Calculated properties

When a Ga atom (bonded to 5 O; 3.54 Å from the defect) at an O vacancy holding one H (charge +1; as H on metal; the missing O was bonded to 3 Ga; nearest metals Ga at 1.6 Å, Ga at 2.0 Å, Ga at 3.0 Å, Ga at 3.1 Å and Zn at 3.3 Å) in a-Ga-Zn-O (cation ratio Ga:Zn = 5:1) is calculated with r²SCAN (remark: such values missed their lab check; a learned potential made the glass; includes a lasting rearrangement of the glass), the nuclear quadrupole coupling constant C_Q of ⁷¹Ga is 26.0 MHz and the asymmetry parameter η of the electric field gradient tensor is 0.40.

We ran LAK on r2SCAN geometries on a Ga atom (bonded to 5 O; 3.67 Å from the defect) at an O vacancy holding two H (charge +2; as one H on metal and a hydroxyl; the missing O was bonded to 3 Ga; nearest metals Ga at 1.9 Å, Ga at 2.2 Å, Ga at 2.3 Å, In at 3.5 Å and Ga at 3.7 Å) in amorphous In-Ga oxide (In:Ga = 1:5) (remark: such values missed their lab check; a learned potential made the glass) and found that its nuclear quadrupole coupling constant C_Q of ⁷¹Ga is 21.5 MHz.

We ran HSE06 on r2SCAN geometries on a Ga atom (bonded to 4 O; 2.84 Å from the defect) at interstitial H (charge -1; as H on metal; nearest metals Ga at 1.5 Å, Ga at 2.5 Å, Ga at 2.8 Å, Ga at 3.0 Å and Ga at 3.2 Å) in amorphous-phase Ga$_2$O$_3$ (remark: such values missed their lab check; a learned potential made the glass; usually not the lowest form at this charge; includes a lasting rearrangement of the glass) and found that its nuclear quadrupole coupling constant C_Q of ⁷¹Ga is 14.6 MHz.

We ran HSE06 on r2SCAN geometries on a Ga atom (bonded to 5 O at 1.87 to 2.02 Å) in amorphous In-Ga oxide (In:Ga = 1:1) (defect-free, quenched sample 8) (remark: such values missed their lab check; a learned potential made the glass) and found that its nuclear quadrupole coupling constant C_Q of ⁷¹Ga is 16.1 MHz.

We ran r²SCAN on a Ga atom (bonded to 4 O; 3.82 Å from the defect) at an O vacancy (charge +2; the missing O was bonded to 3 In; nearest metals In at 2.2 Å, In at 2.3 Å, In at 2.4 Å, Ga at 3.6 Å and Ga at 3.8 Å) in a-In-Ga-O (cation ratio In:Ga = 3:1) (remark: such values missed their lab check; a learned potential made the glass; includes a lasting rearrangement of the glass) and found that its nuclear quadrupole coupling constant C_Q of ⁷¹Ga is -15.2 MHz and its asymmetry parameter η of the electric field gradient tensor is 0.44.

When a Ga atom (bonded to 4 O; 3.02 Å from the defect) at interstitial H (charge -1; as a hydroxyl; nearest metals Ga at 2.5 Å, In at 2.7 Å, In at 2.8 Å, In at 3.0 Å and Ga at 3.0 Å) in amorphous In-Ga-Zn oxide (In:Ga:Zn = 2:3:1) is calculated with HSE06 on r2SCAN geometries (remark: such values missed their lab check; a learned potential made the glass; it may ionize in a larger cell; metals trap two of the electrons, and in HSE06 such forms are almost never as stable as charge +1), the nuclear quadrupole coupling constant C_Q of ⁷¹Ga is 11.0 MHz.

When a Ga atom (bonded to 4 O; 2.63 Å from the defect) at interstitial H (charge -1; as a hydroxyl; nearest metals Ga at 2.5 Å, Ga at 2.6 Å, Ga at 2.6 Å, In at 2.8 Å and In at 2.8 Å) in amorphous 3:2:1 indium-gallium-zinc oxide is calculated with r²SCAN (remark: such values missed their lab check; a learned potential made the glass; it may ionize in a larger cell; metals trap two of the electrons, and in HSE06 such forms are almost never as stable as charge +1; includes a lasting rearrangement of the glass), the nuclear quadrupole coupling constant C_Q of ⁷¹Ga is -18.4 MHz and the asymmetry parameter η of the electric field gradient tensor is 0.54.

We ran HSE06 on r2SCAN geometries on a Ga atom (bonded to 5 O; 3.92 Å from the defect) at an O vacancy holding one H (charge +1; as H on metal; the missing O was bonded to 2 Ga; nearest metals Ga at 1.8 Å, Ga at 2.4 Å, Zn at 2.7 Å, Ga at 2.9 Å and Zn at 3.0 Å) in amorphous 1:4:1 indium-gallium-zinc oxide (remark: such values missed their lab check; a learned potential made the glass; the sign means little, as η is near 1) and found that its nuclear quadrupole coupling constant C_Q of ⁷¹Ga is 20.8 MHz.

When a Ga atom (bonded to 5 O; 3.90 Å from the defect) at an O vacancy holding one H (charge -1; as H on metal; the missing O was bonded to 2 In and 1 Ga; nearest metals Ga at 1.9 Å, In at 2.1 Å, In at 2.3 Å, In at 3.2 Å and Ga at 3.3 Å) in amorphous In-Ga oxide (In:Ga = 2:1) is calculated with r²SCAN (remark: such values missed their lab check; a learned potential made the glass; metals trap two of the electrons, and in HSE06 such forms are almost never as stable as charge +1), the nuclear quadrupole coupling constant C_Q of ⁷¹Ga is -11.9 MHz and the asymmetry parameter η of the electric field gradient tensor is 0.88.

When a Ga atom (neighbours O at 1.84, 1.85, 1.86 and 1.98 Å; nearest metal In at 2.99 Å; 2.72 Å from the defect) at interstitial H (charge +1; as a hydroxyl; nearest metals In at 2.6 Å, In at 2.7 Å, Ga at 2.7 Å, In at 2.8 Å and In at 3.0 Å) in amorphous 2:1:2 indium-gallium-zinc oxide is calculated with HSE06 on r2SCAN geometries (remark: such values missed their lab check; a learned potential made the glass), the nuclear quadrupole coupling constant C_Q of ⁷¹Ga is 33.8 MHz and the asymmetry parameter η of the electric field gradient tensor is 0.25.

When a Ga atom (bonded to 4 O; 3.54 Å from the defect) at an O vacancy holding one H (charge -1; as H on metal; the missing O was bonded to 1 In and 2 Ga; nearest metals Ga at 1.7 Å, Ga at 1.8 Å, In at 2.4 Å, Zn at 2.8 Å and Zn at 3.2 Å) in amorphous InGaZnO4 is calculated with HSE06 on r2SCAN geometries (remark: such values missed their lab check; a learned potential made the glass; metals trap two of the electrons, and in HSE06 such forms are almost never as stable as charge +1), the nuclear quadrupole coupling constant C_Q of ⁷¹Ga is -8.2 MHz.

We ran LAK on r2SCAN geometries on a Ga atom (neighbours O at 1.83, 1.85 and 1.86 Å; H at 1.59 Å; nearest metal Ga at 2.87 Å; 1.59 Å from the defect) at an O vacancy holding two H (charge +2; as one H on metal and a hydroxyl; the missing O was bonded to 2 Ga and 1 Zn; nearest metals Ga at 1.7 Å, Zn at 2.0 Å, Ga at 2.5 Å, Zn at 2.9 Å and Ga at 3.1 Å) in a-Ga-Zn-O (cation ratio Ga:Zn = 2:1) (remark: such values missed their lab check; a learned potential made the glass; includes a lasting rearrangement of the glass; the sign means little, as η is near 1) and found that its nuclear quadrupole coupling constant C_Q of ⁷¹Ga is 9.8 MHz and its asymmetry parameter η of the electric field gradient tensor is 0.91.

We ran HSE06 on r2SCAN geometries on a Ga atom (neighbours O at 1.82, 1.86 and 1.90 Å; H at 1.58 Å; nearest metal Ga at 2.96 Å; 1.58 Å from the defect) at an O vacancy holding one H (charge +1; as H on metal; the missing O was bonded to 1 Ga and 2 Zn; nearest metals Ga at 1.7 Å, Zn at 2.0 Å, Zn at 2.1 Å, Ga at 3.0 Å and Zn at 3.4 Å) in a-Ga-Zn-O (cation ratio Ga:Zn = 1:2) (remark: such values missed their lab check; a learned potential made the glass) and found that its nuclear quadrupole coupling constant C_Q of ⁷¹Ga is -17.3 MHz and its asymmetry parameter η of the electric field gradient tensor is 0.89.

We ran LAK on r2SCAN geometries on a Ga atom (with a share of the trapped electrons; neighbours O at 1.83, 2.02 and 2.05 Å; nearest metal Zn at 2.37 Å; 1.56 Å from the defect) at an O vacancy holding one H (charge -1; as H on metal; the missing O was bonded to 2 Ga and 1 Zn; nearest metals Ga at 1.6 Å, Zn at 1.7 Å, Ga at 1.9 Å, Ga at 2.9 Å and Zn at 3.4 Å) in amorphous 1:3:2 indium-gallium-zinc oxide (remark: such values missed their lab check; a learned potential made the glass; it may ionize in a larger cell; metals trap two of the electrons, and in HSE06 such forms are almost never as stable as charge +1) and found that its nuclear quadrupole coupling constant C_Q of ⁷¹Ga is -44.7 MHz and its asymmetry parameter η of the electric field gradient tensor is 0.17.

When a Ga atom (bonded to 6 O; to 5 O without the defect; 2.35 Å from the defect) at interstitial H (charge -1; as a hydroxyl; nearest metals Ga at 2.3 Å, Ga at 2.5 Å, In at 2.5 Å, Ga at 2.9 Å and In at 3.0 Å) in amorphous In-Ga oxide (In:Ga = 1:2) is calculated with HSE06 on r2SCAN geometries (remark: such values missed their lab check; a learned potential made the glass; metals trap two of the electrons, and in HSE06 such forms are almost never as stable as charge +1; includes a lasting rearrangement of the glass; the sign means little, as η is near 1), the nuclear quadrupole coupling constant C_Q of ⁷¹Ga is 12.6 MHz.

When a Ga atom (bonded to 4 O; 3.60 Å from the defect) at interstitial H (charge -1; as a hydroxyl; nearest metals Zn at 2.4 Å, Zn at 2.5 Å, Ga at 2.6 Å, Ga at 2.8 Å and Zn at 3.0 Å) in a-Ga-Zn-O (cation ratio Ga:Zn = 1:1) is calculated with HSE06 on r2SCAN geometries (remark: such values missed their lab check; a learned potential made the glass; metals trap two of the electrons; includes a lasting rearrangement of the glass), the nuclear quadrupole coupling constant C_Q of ⁷¹Ga is -17.0 MHz.

When a Ga atom (bonded to 4 O; 3.14 Å from the defect) at an O vacancy with one H 2.8 Å away (charge -1; as H on metal; the missing O was bonded to 2 In, 1 Ga and 1 Zn; the metals nearest to the vacant site are In at 1.5 Å, In at 2.1 Å, Zn at 2.2 Å, Ga at 2.2 Å and Ga at 3.4 Å) in amorphous 3:1:2 indium-gallium-zinc oxide is calculated with r²SCAN (remark: such values missed their lab check; a learned potential made the glass; metals trap two of the electrons, and in HSE06 such forms are almost never as stable as charge +1), the nuclear quadrupole coupling constant C_Q of ⁷¹Ga is -15.2 MHz and the asymmetry parameter η of the electric field gradient tensor is 0.43.

We ran HSE06 on r2SCAN geometries on a Ga atom (bonded to 5 O at 1.86 to 2.05 Å) in amorphous 3:1:1 indium-gallium-zinc oxide (defect-free, melt-quenched sample 5) (remark: such values missed their lab check; a learned potential made the glass) and found that its nuclear quadrupole coupling constant C_Q of ⁷¹Ga is -6.9 MHz.

When a Ga atom (bonded to 4 O at 1.78 to 1.90 Å) in amorphous 1:2:1 indium-gallium-zinc oxide (defect-free, melt-quenched sample 7) is calculated with r²SCAN (remark: such values missed their lab check; a learned potential made the glass), the nuclear quadrupole coupling constant C_Q of ⁷¹Ga is 22.8 MHz and the asymmetry parameter η of the electric field gradient tensor is 0.78.

We ran HSE06 on r2SCAN geometries on a Ga atom (bonded to 4 O; to 5 O without the defect; 2.47 Å from the defect) at an O vacancy with one H 2.6 Å away (charge -1; as H on metal; the missing O was bonded to 1 Ga and 2 Zn; the metals nearest to the vacant site are Zn at 1.4 Å, Zn at 1.5 Å, Zn at 1.8 Å, Ga at 2.5 Å and Zn at 2.9 Å) in a-Ga-Zn-O (cation ratio Ga:Zn = 1:5) (remark: such values missed their lab check; a learned potential made the glass; it may ionize in a larger cell; metals trap two of the electrons, and in HSE06 such forms are almost never as stable as charge +1) and found that its nuclear quadrupole coupling constant C_Q of ⁷¹Ga is 17.1 MHz.

When a Ga atom (bonded to 4 O; 3.04 Å from the defect) at an O vacancy (charge 0; the missing O was bonded to 2 In and 2 Zn; nearest metals In at 1.5 Å, Zn at 1.8 Å, Zn at 2.2 Å, Ga at 3.0 Å and In at 3.1 Å) in amorphous 1:1:4 indium-gallium-zinc oxide is calculated with HSE06 on r2SCAN geometries (remark: such values missed their lab check; a learned potential made the glass), the nuclear quadrupole coupling constant C_Q of ⁷¹Ga is 16.2 MHz.

We ran r²SCAN on a Ga atom (bonded to 4 O; 2.74 Å from the defect) at interstitial H (charge -1; as a hydroxyl; nearest metals Zn at 2.5 Å, Zn at 2.6 Å, Ga at 2.7 Å, In at 2.9 Å and Zn at 3.0 Å) in amorphous 1:1:2 indium-gallium-zinc oxide (remark: such values missed their lab check; a learned potential made the glass; metals trap two of the electrons, and in HSE06 such forms are almost never as stable as charge +1; includes a lasting rearrangement of the glass) and found that its nuclear quadrupole coupling constant C_Q of ⁷¹Ga is -7.8 MHz and its asymmetry parameter η of the electric field gradient tensor is 0.74.